Computed values

Q: What does r2SCAN+D3(BJ) give for NbW3Se6Te2 [P-6m2] (+1.6% uniaxial strain along [1-100])?
A: The average transverse strain is -0.483 %.

Task: estimate the hybrid DFT (HSE06) result for CsGeO6Cl [P312] (-1.6% uniaxial strain along [11-20]).
Answer: average transverse strain 0.422 %